Formula  Case  Functional  Remark  Result
amorphous SiO2 with 4.1 OH per nm²  etch step (*O)3Si(OH) + HF(g) + NH3(g) → (*O)3SiF + H2O(g) + NH3(g) (HF replacing OH, with NH3 as the proton's relay), at a site where one Si atom starts bonded to O at 1.60, O at 1.63, O at 1.64, O at 1.64 Å, 1.45 nm² cell  r2SCAN+rVV10  one patch of a glass that a learned potential made; one site of one small amorphous model; the surface is metastable, as it has a lower form  zero-point correction to the activation barrier from the adsorbed state -0.01 eV; ZPE(TS) − ZPE(separated reactants) 0.17 eV; ZPVE correction to the pre-reaction co-adsorption energy of both molecules 0.18 eV; change in zero-point energy from the separated reactants to the separated products 0.02 eV
non-crystalline InGaZnO4 formed by cooling at 270 kelvin per picosecond  In atom (bonded to 6 O at 2.09 to 2.38 Å), defect-free, quenched sample 6  r2SCAN  such values missed their lab check, which had only other elements; a learned potential made the glass  indium-115 quadrupolar coupling C_Q 190 MHz; asymmetry ηQ of the quadrupole coupling tensor 0.76